Simulation summary

Compound & Symmetry & System & Functional & Remark & Surface energy [J/m^2] \\
\hline
Ni$_7$SnTa$_{16}$O$_{48}$ & P-1 & (1 0 1) facet & r2SCAN+U & perhaps lowered by a distortion & 1.22 \\
Ac4Pt3Te & P63/mmc & (10-12) surface & DFT-r2SCAN & - & 0.87 \\
alpha-As$_4$S$_4$ & - & (0 2 3) facet & r2SCAN+rVV10 & - & 0.19 \\
Be$_2$GeSiN$_4$ & I-4 & (1 1 0) facet & r2SCAN+rVV10 & - & 2.76 \\
CuAuGa2Te2Se2 & C2 & (20-1) surface & r2SCAN+rVV10 & - & 0.35 \\
Pd$_4$AlSb & Pnma & (1 1 4) facet & DFT-r2SCAN & - & 1.23 \\
Zn$_3$In$_2$Se$_6$ & R3 & (11-20) facet & r2SCAN+rVV10 & - & 0.58 \\
KAgS & Pnma & (1 0 1) facet & DFT-r2SCAN & - & 0.25 \\
Hf14ZrOsO32 & P1 & (01-2) surface & DFT-r2SCAN & may be polar & 1.60 \\
Ti$_6$C$_2$N & P4$_2$/mnm & (1 0 0) facet & DFT-r2SCAN & - & 2.87 \\
Lu$_4$HfN$_5$ & I4/mmm & (1 1 2) facet & DFT-r2SCAN & - & 1.70 \\
Hf$_3$Sn & P4$_2$/n & (0 0 1) facet & r2SCAN+rVV10 & - & 1.86 \\
NdPr2Si2 (2 2 1) surface & P4/mbm, tetragonal & - & DFT-r2SCAN & - & 1.12 \\
AgCu2AsTe4 & I-42m & (111) surface & r2SCAN+rVV10 & - & 0.44 \\
Pd$_{20}$Sb$_7$ & R-3 & (02-21) facet & r2SCAN+rVV10 & - & 1.57 \\
L10 NiPt & P4/mmm & (100) surface & DFT-r2SCAN & - & 2.22 \\